DFT results

* C10H2I2O2S2 (P21/c, No. 14), at p = 6 GPa: rVV10 frequency of the lowest Γ-point optical mode (negative values denote imaginary frequencies) 11.27 cm-1
* LuPo (P63/mmc, No. 194): HSE06 frequency of the lowest Γ-point optical mode (negative values denote imaginary frequencies) 71.09 cm-1
* La2AgAuIn4 (Amm2): PBEsol frequency of the lowest Γ-point optical mode (negative values denote imaginary frequencies) 55.33 cm-1
* Rb2FeSe2O6 (R-3m): MACE-MPA-0 (machine-learned potential) frequency of the lowest Γ-point optical mode (negative values denote imaginary frequencies) 58.16 cm-1
* intermetallic Fe3GaAl2 (P4/mmm, No. 123): MACE-MPA-0 (machine-learned potential) frequency of the lowest Γ-point optical mode (negative values denote imaginary frequencies) 142.4 cm-1
* naphthalene (C10H8), at p = 1.5 GPa: rVV10 frequency of the lowest Γ-point optical mode (negative values denote imaginary frequencies) 73.86 cm-1
* intermetallic PdCoPt4 (Pmmm, No. 47): SevenNet-l3i5 (machine-learned potential) frequency of the lowest Γ-point optical mode (negative values denote imaginary frequencies) 55.49 cm-1
* O4PSc (Cmcm, No. 63): SevenNet-l3i5+D3(BJ) (machine-learned potential) frequency of the lowest Γ-point optical mode (negative values denote imaginary frequencies) 117.7 cm-1
* AuBrCuI (P3m1, No. 156): r2SCAN frequency of the lowest Γ-point optical mode (negative values denote imaginary frequencies) -33.57 cm-1
* YAl2GaN4 (yttrium aluminum gallium nitride) (Cmmm, No. 65): SevenNet-l3i5 (machine-learned potential) frequency of the lowest Γ-point optical mode (negative values denote imaginary frequencies) -122.7 cm-1
* La5KS8 (lanthanum potassium sulfide) (I-4, No. 82): SevenNet-l3i5 (machine-learned potential) frequency of the lowest Γ-point optical mode (negative values denote imaginary frequencies) 65.95 cm-1
* MnCuSi2 (manganese copper silicide) (P21, No. 4): PET-OMat-S (machine-learned potential) frequency of the lowest Γ-point optical mode (negative values denote imaginary frequencies) 111.0 cm-1
* HfNi2Zn (P4/mmm): rVV10 frequency of the lowest Γ-point optical mode (negative values denote imaginary frequencies) 109.0 cm-1
* CsSrSb (cesium strontium antimonide) (P63/mmc, No. 194): PBEsol frequency of the lowest Γ-point optical mode (negative values denote imaginary frequencies) 49.47 cm-1
* C3Mo2NZr2 (R-3m, No. 166): SevenNet-l3i5 (machine-learned potential) frequency of the lowest Γ-point optical mode (negative values denote imaginary frequencies) -360.3 cm-1
* C15 LuNi2: r2SCAN frequency of the lowest Γ-point optical mode (negative values denote imaginary frequencies) 117.0 cm-1
* FeIr2PdTi2Zn2 (P-4m2, No. 115): r2SCAN frequency of the lowest Γ-point optical mode (negative values denote imaginary frequencies) 101.2 cm-1
* Li3GaN2 (lithium gallium nitride) (Ia-3, No. 206): PBEsol frequency of the lowest Γ-point optical mode (negative values denote imaginary frequencies) 143.9 cm-1, ε∞ (isotropic average) 5.171, orientationally averaged refractive index in the long-wavelength limit 2.274, optical birefringence (extraordinary minus ordinary) 0.000
* intermetallic Pt5CuAl4 (P4/mmm, No. 123): PET-OMat-S (machine-learned potential) frequency of the lowest Γ-point optical mode (negative values denote imaginary frequencies) 46.18 cm-1
* Ru2Ta2C3 (C2/m): PBEsol frequency of the lowest Γ-point optical mode (negative values denote imaginary frequencies) 123.5 cm-1
* Nb6WSi (niobium tungsten silicide) (Pm-3, No. 200): HSE06 frequency of the lowest Γ-point optical mode (negative values denote imaginary frequencies) 123.6 cm-1
* Sc4Sb2BiP (P-3m1): PBEsol frequency of the lowest Γ-point optical mode (negative values denote imaginary frequencies) 75.03 cm-1
* KLiCd3O4 (Cm): MACE-MPA-0+D3(BJ) (machine-learned potential) frequency of the lowest Γ-point optical mode (negative values denote imaginary frequencies) 67.96 cm-1
* BIn2N3 (P3m1, No. 156): PET-OMat-S (machine-learned potential) frequency of the lowest Γ-point optical mode (negative values denote imaginary frequencies) -249.7 cm-1
* RuTe5 (ruthenium telluride) (Cmmm, No. 65): MACE-MPA-0 (machine-learned potential) (remark: doubtful: it relaxed to a cell whose proportions differ from the given one's by over 8%) frequency of the lowest Γ-point optical mode (negative values denote imaginary frequencies) -69.36 cm-1
* RbInI4O12 (C2): MACE-MPA-0 (machine-learned potential) frequency of the lowest Γ-point optical mode (negative values denote imaginary frequencies) 41.31 cm-1
* CrTa2NbN4 (R3m): MACE-MPA-0 (machine-learned potential) frequency of the lowest Γ-point optical mode (negative values denote imaginary frequencies) -47.42 cm-1
* intermetallic NiCuAl2 (P4/mmm, No. 123): r2SCAN frequency of the lowest Γ-point optical mode (negative values denote imaginary frequencies) 152.9 cm-1
* MoCoSi (molybdenum cobalt silicide) (F-43m, No. 216): SevenNet-l3i5 (machine-learned potential) frequency of the lowest Γ-point optical mode (negative values denote imaginary frequencies) 238.8 cm-1
* intermetallic ZrCu4Cd (F-43m, No. 216): HSE06 frequency of the lowest Γ-point optical mode (negative values denote imaginary frequencies) 109.2 cm-1
* Ni3AuZn (C2/c): PET-OMat-S (machine-learned potential) frequency of the lowest Γ-point optical mode (negative values denote imaginary frequencies) 65.64 cm-1
* intermetallic Ni3Ag7 (C2/m, No. 12): EAM (force field) frequency of the lowest Γ-point optical mode (negative values denote imaginary frequencies) 57.02 cm-1